formula & symmetry & system & theory & e²qQ/h for ¹¹B [MHz] & EFG asymmetry (V_xx − V_yy)/V_zz & Voronoi spin population of the atom [electrons] & l = 0 projected spin population in the atom's PAW sphere [electrons] & PAW-sphere p spin population of the atom [electrons] \\
\hline
h-BN & P63/mmc & O on N's site next to a vacancy of B, at the measured lattice, charge 0, spin 1, about C2v symmetry, nucleus: B with 3 N at 1.44 to 1.45 Å, 3.7 Å from the atom with the most spin, mean of 2 alike, the higher in isotropic coupling's size of 2 such & HSE06 & 3.70 & 0.01 & 0.007 & 0.002 & 0.005 \\